Formula & Symmetry & Method & Result \\
\hline
calciotantite (CaTa$_{4}$O$_{11}$) & - & r²SCANh & electronic permittivity 4.47 \\
K$_{3}$B$_{6}$O$_{10}$Cl & R3m, #160 & SCAN & computed band gap 6.09 eV \\
almandine garnet Fe$_{3}$Al$_{2}$Si$_{3}$O$_{12}$ & - & PBE+U & spin moment of Fe 3.54 μB \\
orthorhombic ZnGeN2 & Pna21 & rev-vdW-DF2 & energy of formation -0.29 eV per atom \\